Simulation summary

With vdW-DF3-opt2, we obtain for BaMg2AgGe (I4mm) a density of states N(E) averaged over approximately E$_{F}$ ± 0.4 eV of 0.452 states/eV per atom. With HISS, we obtain for Ga on the Sn site in tetragonal La$_{9}$ScSn$_{2}$ (P4/mmm) (1-in-4 replacement) a density of states N(E) averaged over approximately E$_{F}$ ± 0.4 eV of 1.047 states/eV per atom. With BEEF-vdW, we obtain for neutral interstitial B in tetragonal Sr$_{2}$AuIn$_{7}$ (P4mm) (cell size N$_{atoms}$ = 30) a density of states N(E) averaged over approximately E$_{F}$ ± 0.4 eV of 0.336 states/eV per atom. With PBEsol+SOC, we obtain for Zn on the Cu site in cubic UAuCu$_{4}$ (F$\bar{4}$3m) (Zn doping level: 6.25%) (remark: not the ground state) a density of states N(E) averaged over approximately E$_{F}$ ± 0.4 eV of 1.115 states/eV per atom, a total spin magnetic moment of the cell of 4.313 μB, a largest on-site spin moment of 1.160 μB and a maximum absolute site-resolved orbital moment m$_{orb}$ of 2.362 μB. With hybrid DFT (HSE06), we obtain for Si substituting for P in Cu3P (P63cm) (1 in 6) a density of states N(E) averaged over approximately E$_{F}$ ± 0.4 eV of 0.119 states/eV per atom. Calculations on In on the Sn site (site 6 of 6) in monoclinic Sn$_{3}$Ge$_{2}$ (Cm) (1-in-18 replacement) with DFT (r2SCAN) yield a density of states N(E) averaged over approximately E$_{F}$ ± 0.4 eV of 0.426 states/eV per atom. With DFT-LDA, we obtain for a neutral Ta vacancy (site 2 of 2) in monoclinic CrTiTaC$_{3}$ (Cm) (cell size N$_{atoms}$ = 24) a density of states N(E) averaged over approximately E$_{F}$ ± 0.4 eV of 0.430 states/eV per atom, a total spin magnetic moment of the cell of 0.001 μB and a largest on-site spin moment of 0.002 μB. Calculations on V substituting for Al in Pt3Al (I4/mcm) (1 in 8) with HISS yield a density of states N(E) averaged over approximately E$_{F}$ ± 0.4 eV of 0.388 states/eV per atom. Calculations on tetragonal Sc$_{2}$VO$_{5}$ (I$\bar{4}$) with DFT (PBEsol) yield a density of states N(E) averaged over approximately E$_{F}$ ± 0.4 eV of 0.275 states/eV per atom, a spin polarization around the Fermi energy of 89.48 % and a largest on-site spin moment of 0.943 μB. Calculations on neutral Ge on the Sn site (site 1 of 6) in triclinic Sn$_{3}$Ge$_{3}$Si (P1) (cell size N$_{atoms}$ = 42) with HSE12s (remark: doubtful) yield a density of states N(E) averaged over approximately E$_{F}$ ± 0.4 eV of 0.054 states/eV per atom. With MS0, we obtain for a neutral Pd vacancy (4-fold site) in tetragonal SrPd$_{2}$GaSn (P4/nmm) (cell size N$_{atoms}$ = 30) a density of states N(E) averaged over approximately E$_{F}$ ± 0.4 eV of 0.513 states/eV per atom. Calculations on orthorhombic Ta$_{3}$MoAsP$_{3}$ (Amm2) with DFT (PBEsol) yield a density of states N(E) averaged over approximately E$_{F}$ ± 0.4 eV of 0.324 states/eV per atom, an arithmetic mean of the Voigt and Reuss shear moduli of 129.9 GPa, a Hill-averaged Young's modulus of 323.4 GPa and an isotropic Poisson ratio (VRH) of 0.245. With DFT (r2SCAN), we obtain for monoclinic Mg$_{3}$Au$_{2}$Zn$_{4}$ (C2/m) a density of states N(E) averaged over approximately E$_{F}$ ± 0.4 eV of 0.297 states/eV per atom. With DFT (PBEsol), we obtain for PtZnCo7 (Imm2) a density of states N(E) averaged over approximately E$_{F}$ ± 0.4 eV of 1.063 states/eV per atom, a spin polarization around the Fermi energy of -55.13 % and a largest on-site spin moment of 1.610 μB. Calculations on tetragonal Mg$_{3}$AuZn$_{2}$ (P4/mmm) with optPBE-vdW yield a density of states N(E) averaged over approximately E$_{F}$ ± 0.4 eV of 0.311 states/eV per atom. Calculations on Ti3Pd (Pm-3n) with DFT (r2SCAN) yield a density of states N(E) averaged over approximately E$_{F}$ ± 0.4 eV of 1.244 states/eV per atom. With rev-vdW-DF2, we obtain for Si on the Pt site in cubic PtIn$_{2}$ (Fm$\bar{3}$m) (Si doping level: 25%) a density of states N(E) averaged over approximately E$_{F}$ ± 0.4 eV of 0.318 states/eV per atom. Calculations on Sn substituting for Nb (12-fold site) in Nb5Te4 (I4/m) (1 in 15) with r²SCAN-L yield a density of states N(E) averaged over approximately E$_{F}$ ± 0.4 eV of 0.575 states/eV per atom. With AM05, we obtain for monoclinic Hf$_{3}$Zr$_{3}$B$_{3}$N$_{2}$ (Cm) a density of states N(E) averaged over approximately E$_{F}$ ± 0.4 eV of 0.419 states/eV per atom. Calculations on Bi substituting for Si in Cu3Si (C2/m) (1 in 8) with DFT-LDA yield a density of states N(E) averaged over approximately E$_{F}$ ± 0.4 eV of 0.304 states/eV per atom. With TM, we obtain for Hf substituting for Co in Co2ZrSi2 (I4/mmm) (1 in 10) a density of states N(E) averaged over approximately E$_{F}$ ± 0.4 eV of 0.548 states/eV per atom. With v2-sregTM, we obtain for tetragonal Ti$_{2}$TaSn (P4/mmm) a density of states N(E) averaged over approximately E$_{F}$ ± 0.4 eV of 0.829 states/eV per atom. With DFT (PBEsol), we obtain for cubic ScCu$_{5}$ (F$\bar{4}$3m) a density of states N(E) averaged over approximately E$_{F}$ ± 0.4 eV of 0.515 states/eV per atom. Calculations on a neutral Sn vacancy in hexagonal NbNiSn (P6$_{3}$/mmc) (cell size N$_{atoms}$ = 36) with HISS yield a density of states N(E) averaged over approximately E$_{F}$ ± 0.4 eV of 0.416 states/eV per atom.